- Ca2BiCl in R-3m, gap: own, wavelength: 2000, thickness: 500: r²SCAN+rVV10 theoretical energy of the absorption threshold above the fundamental gap 0.21 eV, theoretical Kane parameter Ep for the transition across the lowest direct bandgap 1.28 eV, spread in the absorption edge across light polarizations 0.77 eV, optical absorption coefficient α at 2000 nm 0.00 per μm, theoretical maximum solar cell efficiency for a film 500 nm thick 21.2 %, refractive index at 2000 nm 2.77